Simulation summary

ordered Ge0.5Si0.5O2 [Cmmm, orthorhombic] / GW (G0W0 from HSE06) / computed band gap: 6.6 eV